Computed values

hexagonal Mg3ZnAl3Ge2 [P-62m], (10-10) slab, 17.5 Å thick layer
functional: r²SCAN+rVV10
surface energy: 0.93 J/m²